First-principles data

rev-vdW-DF2 predicts that CH₃ on Al-terminated Al₃Ta(110) with 17.9 Ta atoms per nm² preadsorbed (1.4 nm² cell) has a shortest adsorbate-to-substrate C–Ta bond distance of 2.31 angstrom and a longest C–H bond in the adsorbed species of 1.13 angstrom.
r2SCAN+rVV10 gives CO adsorbed on the amorphous Ta₂O₅ surface carrying 4.7 OH per square nanometre (coverage 0.79 per nm², intact) (remark: one small patch, and a learned potential made the glass; the surface is metastable, as it has a lower form) a shortest C(adsorbate)-Ta(surface) bond length of 2.56 angstrom and a largest change in d(C–O) from the free to the adsorbed molecule of -0.003 angstrom.